First-principles data

r2SCAN predicts that tetragonal PtS (+1% [100] uniaxial strain) has a lowest Γ-point phonon frequency excluding acoustic modes (imaginary reported as negative) of 108.1 cm-1, a lattice thermal conductivity at 300 K, averaged over x, y and z of 73.91 W/m·K, an in-plane (⊥ c) lattice thermal conductivity at 300 K of 76.08 W/m·K, a κ_L along the c axis at 300 K of 69.56 W/m·K and a κ_l,avg (300 K, no isotope scattering) of 77.73 W/m·K.

r2SCAN predicts that Pd5Hf (space group Cmmm) (constrained to the Pd5Zn lattice) has a calculated E_gap of 0.00 eV.

r2SCAN predicts that ZrZn3 (space group Pm-3m) has a formation energy per atom of -0.28 eV atom⁻¹.

r2SCAN gives InAl2P2N (space group I-4m2) a crystal density of 3.811 g/cc, a mean NN distance of 2.205 angstrom, an a-axis length of 3.732 angstrom, a c-axis length of 15.32 angstrom and an avg. NN distance at the N site (4 neighbors) of 2.038 angstrom.

PBEsol gives Zr3TiO8 (space group P-43m) (+0.8% biaxial strain in the (001) plane) a calculated E_gap of 3.40 eV.

r2SCAN gives CsBrF2 (space group Pnnm) (at a pressure of 6 GPa) a volume per atom of 20.6 Å^3/atom.

r2SCAN predicts that Zr4TiV3As4 (space group C2/m) has a mean interatomic distance between titanium and its 8 nearest neighbouring atoms of 2.640 angstrom and a mean interatomic distance between vanadium and its 8 nearest neighbouring atoms of 2.633 angstrom.

PET-OMat-S (machine-learned potential) gives AlIn3P4 (space group Pm-3m) a formation energy per atom of -0.02 eV atom⁻¹.

WC predicts that HfTaPt4 (space group Pmmm) has an average DOS within approximately ±0.2 eV of the Fermi level of 0.309 states/eV per atom.

M06-HF predicts that InO (space group I4/mmm) (at a pressure of 2 GPa) has a calculated minimum direct band gap of 8.016 eV.

HSE06 predicts that Mg2BeHg3Se3Te3 (space group Cm) has an avg. NN distance at the Be site (4 neighbors) of 2.381 angstrom.

AM05 predicts that Hf4AuZn (space group Cmmm) has a calculated E_gap of 0.00 eV.